Task: estimate the r²SCAN result for KMoO4H (No. 14).
Answer: net magnetic moment 0.0 μB per atom

Task: estimate the r²SCAN result for FeSi14H12 (P3).
Answer: volume 15 Å³ per atom

Q: What does r²SCAN give for K11La9H2O18 (C2/m)?
A: The density is 4.35 g/cm³ and the cohesive energy is 5.08 eV/atom.

Task: estimate the r²SCAN result for HgNa2GeO4 (No. 7).
Answer: shear modulus 19 GPa and Young's modulus 52 GPa

Task: estimate the r2SCAN+rVV10 result for GaCoMg2 (No. 194).
Answer: largest atomic moment 1.06 μB, magnetisation 0.00 T, size of the spin polarisation at Fermi level 0.00 % and lead of parallel spins over the best other order -42 meV per magnetic atom

Task: estimate the HSE06, as a correction to r2SCAN+rVV10 result for a (0001) slab of Mo3W6Se26S16 (No. 143).
Answer: ionisation energy by HSE06 at the most stable face 5.72 eV and electron affinity by HSE06 3.79 eV

Q: What does r²SCAN give for CsTi6W6N15 (P-31m)?
A: The volume is 12 Å³ per atom.

Q: What does r²SCAN give for Ba2CaO6 (No. 15)?
A: The formation energy is -2.1 eV per atom.

Task: estimate the r²SCAN result for Hf2MgLi2N4 (No. 166).
Answer: volume 10 Å³ per atom

Q: What does r²SCAN give for a (0001) slab of Hg3Hf5N3 (No. 160)?
A: The surface energy is 0.9 J/m².

Q: What does r²SCAN give for a (10-110) slab of Hf4CaCN4 (No. 166)?
A: The adsorption energy of whole NH3 in r2SCAN is -0.91 eV.

Q: What does r2SCAN+rVV10 give for Cd2SeS (No. 141)?
A: The volume is 21 Å³ per atom.

Task: estimate the HSE result for Zn6MgO7 (No. 146).
Answer: volume 12 Å³ per atom

Task: estimate the the study of doping limits (r2SCAN+rVV10, against HSE06's band edges) result for Lu2SrSe4 (No. 62).
Answer: p-type doping limit above the valence-band top -0.53 eV, n-type doping limit below the conduction-band bottom -0.73 eV and higher doping limit -0.53 eV

Task: estimate the r²SCAN result for Ca3SrO4 (No. 221).
Answer: density 3.83 g/cm³, energy above competing phases 45 meV/atom and cohesive energy 5.54 eV/atom

Q: What does HSE give for Ga3CsTe4 (No. 65)?
A: The calculated least direct gap is 1.60 eV.

Task: estimate the HSE result for InZn7Mg2SbTeO16 (No. 20).
Answer: formation energy -1.7 eV per atom

Q: What does r²SCAN give for a (110) slab of Sn8Pd40Sc7Si (No. 139)?
A: The surface energy is 1.5 J/m².

Task: estimate the r2SCAN+rVV10 result for the (100) surface of CsAg2CdAlS4 (P2/c).
Answer: ionization potential 4.0 eV

Q: What does r2SCAN+U give for IrNi16LiO18 (No. 149)?
A: The calculated band gap is 2.1 eV.

Q: What does HSE give for cubic lutetia?
A: The calculated band gap is 5.4 eV.
When it is measured, the band gap is 5.8 eV (cubic).

Q: What does r²SCAN give for Y4RhSe3 (I-43m)?
A: The volume is 24 Å³ per atom.

Task: estimate the r2SCAN+rVV10 result for Ga2Fe2S5 (No. 164).
Answer: barrier to sliding 1.45 meV/Å² and barrier to sliding, at the harder gap if there are two 1.45 meV/Å²

Q: What does r²SCAN give for TiMn2O6 (No. 58)?
A: The density is 4.88 g/cm³, the energy above competing phases is 13 meV/atom and the cohesive energy is 5.57 eV/atom.

Task: estimate the r2SCAN+rVV10 result for Sc4ZrN5 (I4/m).
Answer: calculated band gap 0.0 eV

Task: estimate the r²SCAN result for a neutral Ni vacancy in Ni5Pd7 (C2/m).
Answer: change of the net moment by a vacancy -0.68 μB

Q: What does r²SCAN give for Pd2SeBr2 (No. 119)?
A: The formation energy is -0.4 eV per atom.

Q: What does r²SCAN give for a (01-18) slab of AlCoLa2O6 (No. 148) (spin-restricted)?
A: The surface energy is 1.8 J/m².

Task: estimate the r²SCAN result for a (100) slab of W2ZrN4 (No. 60).
Answer: surface energy 2.4 J/m²

Q: What does r²SCAN give for Co2Fe3B2 (No. 65)?
A: The density is 7.60 g/cm³, the energy above competing phases is 57 meV/atom, the cohesive energy is 5.31 eV/atom and the states at Fermi level is 0.51 per eV per atom.

Task: estimate the r2SCAN+rVV10 result for Na2AsSe2S (No. 12).
Answer: volume 25 Å³ per atom

Q: What does r²SCAN give for Hf16Ta2CdGa4C12Bi4 (No. 10)?
A: The density is 11.32 g/cm³, the energy above competing phases is 18 meV/atom, the cohesive energy is 6.73 eV/atom and the states at Fermi level is 0.24 per eV per atom.